Computed values

| formula | symmetry | theory | result |
|---|---|---|---|
| CeSCl | #14 | r2SCAN+rVV10 shifted to the HSE06 gap | long-wavelength refractive index 2.01; clamped-ion dielectric permittivity ε(∞) 4.05; index of refraction at 589 nm 2.06; birefringence Δn at long wavelengths 0.097; Δn at 589 nm 0.113; Abbe number 25 |
| CsRbThCl6 | #163 | r2SCAN+rVV10 shifted to the HSE06 gap | long-wavelength refractive index 1.58; clamped-ion dielectric permittivity ε(∞) 2.50; index of refraction at 589 nm 1.60; birefringence Δn at long wavelengths 0.018; Δn at 589 nm 0.019; Abbe number 46 |
| K2MgPu2Se6 | C2/m | r2SCAN+rVV10 shifted to the HSE06 gap | long-wavelength refractive index 2.52; clamped-ion dielectric permittivity ε(∞) 6.33; index of refraction at 589 nm 2.60; birefringence Δn at long wavelengths 0.543; Δn at 589 nm 0.474; direct absorption onset at α = 1 μm⁻¹ 1.50 eV |
| K4P2S6·4H2O | P21/c | r2SCAN shifted to the HSE06 gap | long-wavelength refractive index 1.87; clamped-ion dielectric permittivity ε(∞) 3.49; index of refraction at 589 nm 1.92; birefringence Δn at long wavelengths 0.073; Δn at 589 nm 0.079; Abbe number 23 |
| KPbMnBr6 | P-31c | r2SCAN+U+rVV10 shifted to the HSE06 gap | long-wavelength refractive index 2.12; clamped-ion dielectric permittivity ε(∞) 4.51; index of refraction at 589 nm 1.99; birefringence Δn at long wavelengths 0.068; Δn at 589 nm 0.010; direct absorption onset at α = 1 μm⁻¹ 1.01 eV |
| PbBiF7 | P21 | r2SCAN shifted to the HSE06 gap | long-wavelength refractive index 1.71; clamped-ion dielectric permittivity ε(∞) 2.91; index of refraction at 589 nm 1.76; birefringence Δn at long wavelengths 0.031; Δn at 589 nm 0.040; Abbe number 17 |
| cuspidine-type Sr4Si2O7F2 | - | r2SCAN shifted to the HSE06 gap | long-wavelength refractive index 1.60; clamped-ion dielectric permittivity ε(∞) 2.55; index of refraction at 589 nm 1.61; birefringence Δn at long wavelengths 0.007; Δn at 589 nm 0.008; Abbe number 67 |
| LiBeAsO4 | #82 | r2SCAN shifted to the HSE06 gap | long-wavelength refractive index 1.66; clamped-ion dielectric permittivity ε(∞) 2.76; index of refraction at 589 nm 1.68; birefringence Δn at long wavelengths 0.009; Δn at 589 nm 0.009; Abbe number 64 |
| YAgSe2 | #166 | r2SCAN+rVV10 shifted to the HSE06 gap | long-wavelength refractive index 2.37; clamped-ion dielectric permittivity ε(∞) 5.59; index of refraction at 589 nm 2.53; birefringence Δn at long wavelengths 0.189; Δn at 589 nm 0.216; direct absorption onset at α = 1 μm⁻¹ 3.37 eV |
| Sr5NbN5 | #57 | r2SCAN shifted to the HSE06 gap | long-wavelength refractive index 2.34; clamped-ion dielectric permittivity ε(∞) 5.49; index of refraction at 589 nm 2.53; birefringence Δn at long wavelengths 0.041; Δn at 589 nm 0.074; direct absorption onset at α = 1 μm⁻¹ 2.54 eV |
| KSrF3 | Pnma | r2SCAN shifted to the HSE06 gap | long-wavelength refractive index 1.40; clamped-ion dielectric permittivity ε(∞) 1.97; index of refraction at 589 nm 1.41; birefringence Δn at long wavelengths 0.004; Δn at 589 nm 0.004; Abbe number 99 |
| Cr2Ti7O17 | #2 | r2SCAN+U shifted to the HSE06 gap | long-wavelength refractive index 2.38; clamped-ion dielectric permittivity ε(∞) 5.65; index of refraction at 589 nm 2.49; birefringence Δn at long wavelengths 0.154; Δn at 589 nm 0.168; Abbe number 15 |
| C6H15NO4 | #5 | r2SCAN+rVV10 shifted to the HSE06 gap | long-wavelength refractive index 1.55; clamped-ion dielectric permittivity ε(∞) 2.40; index of refraction at 589 nm 1.56; birefringence Δn at long wavelengths 0.052; Δn at 589 nm 0.055; Abbe number 73 |
| NiSbO2I | P21/m | r2SCAN+U+rVV10 shifted to the HSE06 gap | long-wavelength refractive index 2.31; clamped-ion dielectric permittivity ε(∞) 5.32; index of refraction at 589 nm 2.47; birefringence Δn at long wavelengths 0.187; Δn at 589 nm 0.247; direct absorption onset at α = 1 μm⁻¹ 2.50 eV |
| Ba2GeAsN | #11 | r2SCAN+rVV10 shifted to the HSE06 gap | long-wavelength refractive index 3.36; clamped-ion dielectric permittivity ε(∞) 11.3; index of refraction at 589 nm 3.38; birefringence Δn at long wavelengths 0.912; Δn at 589 nm 0.735; direct absorption onset at α = 1 μm⁻¹ 0.76 eV |
| RbNaPbO3 | #15 | r2SCAN shifted to the HSE06 gap | long-wavelength refractive index 1.89; clamped-ion dielectric permittivity ε(∞) 3.57; index of refraction at 589 nm 1.98; birefringence Δn at long wavelengths 0.098; Δn at 589 nm 0.107; direct absorption onset at α = 1 μm⁻¹ 2.75 eV |